Calculations on Hf4Zr3N7 (R-3m, No. 166) (+1.5% shear strain between [0001] and [1-100]) with r2SCAN yield a mean distance to the nearest neighbour of 2.243 Å, a shortest distance from Hf to its first shell of neighbours of 2.212 Å and a longest distance from Hf to its first shell of neighbours of 2.295 Å. Calculations on Mg4As2Te (P-6m2, No. 187) (on the lattice of Mg4As2Se) with PBEsol yield a mean distance to the nearest neighbour of 2.525 Å and a mean distance from the Te site to its 5 nearest neighbours of 2.714 Å. Calculations on ZnSiS3 (R3c) (+2% uniaxial strain along [0001], other dimensions held) with PBE yield a mean distance to the nearest neighbour of 2.293 Å, a shortest distance from Si to its first shell of neighbours of 2.257 Å and a longest distance from Si to its first shell of neighbours of 2.550 Å. Calculations on Ge5C7 (P3m1) (-3% biaxial strain in the (0001) plane, other dimensions held) with rVV10 yield a mean distance to the nearest neighbour of 1.816 Å, a shortest distance from C to its first shell of neighbours of 1.495 Å and a longest distance from C to its first shell of neighbours of 1.918 Å. With PBEsol, we obtain for SnGeSi2O8 (Imm2, No. 44) (+2% biaxial strain in the (001) plane, other dimensions held) a mean distance to the nearest neighbour of 1.815 Å, a shortest distance from O to its first shell of neighbours of 1.763 Å and a longest distance from O to its first shell of neighbours of 2.050 Å. Calculations on Hf3Nb2Mo3N8 (Pm, No. 6) (+3% uniaxial strain along [100], other dimensions held) with PBEsol yield a mean distance to the nearest neighbour of 2.213 Å, a shortest distance from Hf to its first shell of neighbours of 2.239 Å and a longest distance from Hf to its first shell of neighbours of 2.316 Å. With r2SCAN, we obtain for InGa4Sb5 (R3m, No. 160) (on the lattice of InAl4Sb5) a mean distance to the nearest neighbour of 2.684 Å and a mean distance from the Ga site to its 4 nearest neighbours of 2.690 Å. With PBEsol, we obtain for ScGa3O6 (Cm, No. 8) (+3% biaxial strain in the (001) plane, other dimensions held) a mean distance to the nearest neighbour of 1.902 Å, a shortest distance from O to its first shell of neighbours of 1.848 Å and a longest distance from O to its first shell of neighbours of 2.200 Å. With PBE, we obtain for a sheet of Nb2Mo2S5Se3 (+2% biaxial strain in its plane) a mean distance to the nearest neighbour of 2.475 Å, a height between the outermost atoms of 3.424 Å, a shortest distance from Mo to its first shell of neighbours of 2.425 Å and a longest distance from Mo to its first shell of neighbours of 2.579 Å. With PBE+D3(BJ), we obtain for HfMoS4 (Pm, No. 6) (+2% biaxial strain in the (001) plane, other dimensions held) a mean distance to the nearest neighbour of 2.459 Å, a shortest distance from Hf to its first shell of neighbours of 2.524 Å and a longest distance from Hf to its first shell of neighbours of 2.593 Å. With PBE, we obtain for a 2D sheet of SnBiInSe4 a mean distance to the nearest neighbour of 2.875 Å, a height between the outermost atoms of 10.26 Å, a lattice constant a of 4.149 Å and a mean distance from the In site to its 6 nearest neighbours of 2.868 Å. Calculations on PbFe2O4 (Cc) (+2.25% shear strain between [010] and [001]) with PBE yield a mean distance to the nearest neighbour of 1.924 Å, a shortest distance from O to its first shell of neighbours of 1.841 Å and a longest distance from O to its first shell of neighbours of 1.883 Å. With r2SCAN, we obtain for a 2D sheet of Al4Se3S a mean distance to the nearest neighbour of 2.397 Å, a height between the outermost atoms of 4.904 Å, a lattice constant a of 3.708 Å, a lattice constant b of 6.419 Å and a mean distance from the Al site to its 4 nearest neighbours of 2.456 Å. With PBE, we obtain for Ca2ZrSnO6 (P4/mmm) (on the lattice of Pb2ZrSnO6) a mean distance to the nearest neighbour of 2.229 Å and a mean distance from the Ca site to its 12 nearest neighbours of 2.932 Å. Calculations on W2CrO9 (Cmmm) (on the lattice of W2MoO9) with PBEsol yield a mean distance to the nearest neighbour of 1.879 Å and a mean distance from the Cr site to its 6 nearest neighbours of 1.863 Å. Calculations on a 2D sheet of Pt4Tl2Bi3Br3 with r2SCAN yield a mean distance to the nearest neighbour of 2.714 Å, a height between the outermost atoms of 3.587 Å, a lattice constant a of 7.646 Å, a lattice constant b of 14.14 Å and a mean distance from the Br site to its 3 nearest neighbours of 2.712 Å.